Calculated properties

compound	functional	valence band offset ΔEv (positive if lower in the substrate) [eV]	conduction band offset ΔEc (positive if lower in the substrate) [eV]
film of BaCO3 (001) (Pnma) on BiVO4 (11-1) (C2/c)	r2SCAN+rVV10 with HSE06 band edges	-0.459	2.67